r2SCAN meta-GGA gives CaCo2Ga (No. 194) a R at λ = 450 nm of 50 %, a R at λ = 550 nm of 48 %, a R at λ = 633 nm of 50 % and a R at λ = 650 nm of 53 %. r2SCAN+U gives CoFeAlO4 (No. 76) a mean Bader effective charge QB of Co of 1.39 e, a mean Bader effective charge QB of Fe of 1.84 e, a mean Bader effective charge QB of Al of 2.59 e and a mean Bader effective charge QB of O of -1.45 e. r2SCAN meta-GGA gives VCrAl (No. 107) an effective mass of electrons of 0.68 m₀. r2SCAN+U predicts that Li3BiMnO6 (No. 5) has a calculated band gap of 2.5 eV. r2SCAN+rVV10 gives Y6Si2Te3Se (No. 12) a ħω_p of 3.45 eV, a square root of the mean-square Fermi velocity of 6.06 ×10⁵ m/s, a bulk resistivity × electron mean free path of 26.1 ×10⁻¹⁶ Ω m², a min. plasma freq. of 2.87 eV, a maximum plasma frequency of 3.86 eV and a resistivity × MFP along the best axis of 21.5 ×10⁻¹⁶ Ω m². r2SCAN meta-GGA predicts that SrAgGe2O6 (C2/c) has a magnetic moment of 0.0 Bohr magnetons per atom. r2SCAN meta-GGA predicts that Sc5HfN4 (C2/m) has a Sc 3d partial density of states at the Fermi level per eV per Sc atom of 0.51, a Hf 5d partial density of states at the Fermi level per eV per Hf atom of 0.38 and a N 2p partial density of states at the Fermi level per eV per N atom of 0.045. r2SCAN meta-GGA gives CaCo4In6 (I-42m) a mean atomic volume of 20 Å³/atom.